formula & space group & method & result \\
\hline
Ru2TaIn & P4/mmm & r2SCAN & mean Bader atomic volume of ruthenium 17.9 Å3; mean Bader atomic volume of tantalum 13.5 Å3; mean Bader atomic volume of indium 14.3 Å3 \\
CsPdH$_{2}$ & Cmcm & r2SCAN & heat of formation -0.33 eV/atom \\
Rb$_{2}$MoO$_{2}$F$_{4}$ & Ama2 & r2SCAN & Rb 4p PDOS per atom integrated over occupied states 6.0; rubidium 4p band centre (filled states only, valence band top at zero) -7.61 eV; Mo 4d PDOS per atom integrated over occupied states 3.2; molybdenum 4d band centre (filled states only, valence band top at zero) -3.77 eV; O 2p PDOS per atom integrated over occupied states 4.6; oxygen 2p band centre (filled states only, valence band top at zero) -1.54 eV \\
Rb$_{2}$KZnF$_{6}$ & I4/m & r2SCAN & interband part of Im ε(ω) at a photon energy of 3 eV 1.6; interband part of Im ε(ω) at a photon energy of 5 eV 0.00 \\
CoSe & P-3m1 & r2SCAN+rVV10 & m* of holes parallel to the (001) plane 3.6 m_0; m$_{h}$* along c 14 m_0 \\
Ba3LaSb2O9 & P-3m1 & r2SCAN & Sb 5s PDOS per atom integrated over occupied states 0.9; mean energy of the filled antimony 5s states measured from the Fermi level -9.21 eV; Sb 5p PDOS per atom integrated over occupied states 1.2; mean energy of the filled antimony 5p states measured from the Fermi level -6.83 eV; O 2p PDOS per atom integrated over occupied states 5.0; mean energy of the filled oxygen 2p states measured from the Fermi level -4.74 eV \\
RaCoTeO6 & C2 & r2SCAN+U & E$_{hull}$ 4 meV atom⁻¹; mass per unit volume 6.28 g cm⁻³; formation energy E$_{f}$ calculated with spin–orbit coupling (SOC) -1.659 eV/atom \\
Sc$_{2}$MgIr$_{4}$Al & P4/mmm & r2SCAN & mean Bader charge on scandium atoms 1.62 e; mean Bader charge on magnesium atoms 1.62 e; mean Bader charge on iridium atoms -1.73 e; mean Bader charge on aluminum atoms 2.07 e \\
La3NpO6Cl3 & P63/m & r2SCAN & heat of formation -3.36 eV/atom \\
Y$_{3}$RhSi$_{2}$ & Pnma & r2SCAN & mean Bader charge on yttrium atoms 1.60 e; mean Bader charge on rhodium atoms -1.60 e; mean Bader charge on silicon atoms -1.61 e \\
AgBiAuTe$_{3}$ & P2$_{1}$/m & r2SCAN+rVV10 & V$_{zz}$ at the Ag nucleus -4.66 ×10²¹ V/m²; Ag quadrupolar asymmetry parameter η$_{Q}$ 0.21; V$_{zz}$ at the Bi nucleus -9.26 ×10²¹ V/m²; Bi quadrupolar asymmetry parameter η$_{Q}$ 0.28; magnitude of the Bi quadrupole coupling constant 94.5 MHz; highest NQR transition frequency for Bi 15.7 MHz \\
YPtAuZn & R3m & r2SCAN & bare conduction-electron plasma energy E$_{p}$ 5.96 eV; lowest bare plasma energy over all polarisations 4.26 eV; lowest plasmon energy ħω_pl 12.30 eV; localized surface plasmon resonance quality factor −ε$_{1}$/ε$_{2}$ at 633 nm 0.78; solar absorptance α$_{s}$ (opaque) 34 %; luminous transmittance of a 10 nm thick film 38 % \\
LaNiAgP$_{2}$ & P4/nmm & r2SCAN & mean Bader charge on lanthanum atoms 1.65 e; mean Bader charge on nickel atoms -0.01 e; mean Bader charge on silver atoms 0.04 e; mean Bader charge on phosphorus atoms -0.84 e \\
YPd5Ga2 & I4/mmm & r2SCAN & compression modulus 146 GPa \\
Sc$_{2}$PdZn & Fm$\bar{3}$m & r2SCAN & 3d-projected local density of states at the Fermi level per eV per scandium atom 0.67; 4d-projected local density of states at the Fermi level per eV per palladium atom 0.17; 3d-projected local density of states at the Fermi level per eV per zinc atom 0.011 \\
Sr$_{2}$Cu$_{2}$Sn & C2/c & r2SCAN & reflectivity at 450 nm 48 %; reflectivity at 550 nm 56 %; reflectivity at 633 nm 58 %; reflectivity at 650 nm 58 % \\
Sc$_{2}$GaC & P6$_{3}$/mmc & r2SCAN & volume 17.2 A^3/atom \\
Hg2Tl6Sb & P-62m & r2SCAN & reflectance dip wavelength 690 nm; reflectivity at the dip 61 % \\
AgVAsO$_{6}$ & C2/c & r2SCAN & E$_{hull}$ 73 meV atom⁻¹; energy of cohesion 4.50 eV/atom; mass per unit volume 5.44 g cm⁻³ \\
Y$_{4}$NpS$_{5}$ & I4/mmm & r2SCAN & heat of formation -2.23 eV/atom \\
Ce$_{4}$N$_{2}$S$_{3}$ & C2/m & HSE06 & calculated band gap 1.07 eV \\
YFeGe$_{2}$O$_{7}$ & C2/m & r2SCAN+U & E$_{hull}$ 24 meV atom⁻¹; mass per unit volume 4.90 g cm⁻³ \\
Yb(H$_{2}$SO$_{4}$)$_{2}$(HSO$_{4}$)$_{2}$ & P$\bar{1}$ & r2SCAN+rVV10 & C11 24.4 GPa; C12 23.7 GPa; C13 10.4 GPa; C22 57.1 GPa; C23 12.5 GPa; C33 21.8 GPa \\
C$_{18}$H$_{24}$F$_{12}$N$_{8}$NiP$_{2}$ & P$\bar{1}$ & r2SCAN+rVV10 & volume 9.3 A^3/atom \\